Calculated properties

With r²SCAN, we obtain for InTi$_5$Se$_8$ (C2/m) a shortest Ti–Se distance of 2.49 Å and a shortest In–Se distance of 3.46 Å.
With r²SCAN, we obtain for Sr$_2$Ir$_3$PdSb$_4$ (P-4m2) a Sr 4d partial density of states at the Fermi level per eV per Sr atom of 0.35, an Ir 5d partial density of states at the Fermi level per eV per Ir atom of 0.62, a Pd 4d partial density of states at the Fermi level per eV per Pd atom of 0.32, a Sb 5s partial density of states at the Fermi level per eV per Sb atom of 0.028 and a Sb 5p partial density of states at the Fermi level per eV per Sb atom of 0.37.
With r2SCAN shifted to the HSE06 gap, we obtain for niobium oxyphosphate (NbO(PO$_4$)) (Cc) a threshold energy for direct absorption of 1 per micrometer of 5.01 eV, a theoretical blueshift of the absorption onset from the bandgap of 0.19 eV, a threshold energy for direct absorption of 10 per micrometer of 5.33 eV, an α$_{dir}$(589 nm) of 0.00 per μm and a theoretical maximum power conversion efficiency of a 0.5 μm thick solar cell from direct absorption of 0.0 %.
With r²SCAN, we obtain for Sc$_2$NiPd (P4/mmm) an abs(C$_Q$) for Ni of 2.09 MHz, a highest zero-field quadrupole resonance frequency of the Ni nuclei of 1.04 MHz, a Pd-site V$_{zz}$ of 1.41 ×10²¹ V/m², an asymmetry parameter of the electric field gradient at Pd of 0.00, an abs(C$_Q$) for Pd of 22.5 MHz and a highest zero-field quadrupole resonance frequency of the Pd nuclei of 6.75 MHz.